Al$_{4}$Si$_{2}$C$_{5}$ (R$\bar{3}$m, rhombohedral) | r2SCAN | E$_{f}$ -0.18 eV per atom
LiGaWMo$_{2}$O$_{8}$ (Cm, monoclinic) | HSE06 | E$_{f}$ -1.98 eV per atom
Li$_{5}$Ta$_{3}$O$_{10}$ (P$\bar{1}$, triclinic) | r2SCAN | E$_{f}$ -2.80 eV per atom
TaSi2P4 (P-3m1) | r2SCAN+D4 | E$_{f}$ -0.35 eV per atom